| Crystal | Space group | System | Theory | Result |
|---|---|---|---|---|
| O4Sn3Zn | - | two-dimensional structure | GGA-PBE | mean distance to the nearest neighbour 2.114 Å; height between the outermost atoms 2.402 Å; lattice constant a 4.055 Å; lattice constant b 7.438 Å; mean distance from the Zn site to its 4 nearest neighbours 2.025 Å |
| S5Se3Sn4 | Cm, #8 | -1.5% [010] uniaxial strain | PBE+D3(BJ) | energy relative to the unstrained cell 1.823 meV/atom; uniaxial stress, positive in tension -1.641 GPa |
| HfSn2Te8Zr | - | two-dimensional structure, under an in-plane biaxial strain of -0.75% | GGA-PBEsol | work function 4.95 eV |
| C4Si3Sn | P-43m, #215 | - | PET-OMat-S (machine-learned potential) | formation energy 0.08 eV/atom |